First-principles data

1. CeCdPN [R-3m]: HSE calculated band gap E_g 1.17 eV
2. Ba4GeAs4 [P-43n]: HSE calculated band gap E_g 1.47 eV
3. C13H15N3O5 [P-1]: r2SCAN+rVV10 calculated band gap E_g 2.50 eV
4. RhP3O9 [Cc]: HSE calculated band gap E_g 4.11 eV
5. Y2PtSe [R-3m]: HSE calculated band gap E_g 0.00 eV
6. C14H20ClN [P2_1]: HSE calculated band gap E_g 5.14 eV
7. Y2Ag2Al3 [Cmcm]: r²SCAN calculated band gap E_g 0.00 eV
8. C8H24N4P4 [I4_1/a]: r2SCAN+rVV10 calculated band gap E_g 4.52 eV
9. BaCuGe2 [Cmcm]: r²SCAN calculated band gap E_g 0.00 eV
10. Cs2Ca2US6 [C2/m]: HSE calculated band gap E_g 2.52 eV
11. MgIrF6 [R-3]: HSE calculated band gap E_g 2.11 eV
12. Na2AsS2 [C2/m]: HSE calculated band gap E_g 0.00 eV
13. Cu2PdSn [P4/mmm]: HSE calculated band gap E_g 0.00 eV
14. CaBi2PdO6 [R3]: HSE calculated band gap E_g 2.33 eV
15. CaNi2O4 [Pnma]: r2SCAN+U calculated band gap E_g 0.00 eV
16. BaSr3Nb4O12 [P4/mmm]: HSE calculated band gap E_g 0.00 eV